Within HISS+SOC, a Ge5S2Se2Te(010) slab in Cm (5.9 Å slab) is found to have a theoretical direct band gap of 1.224 eV.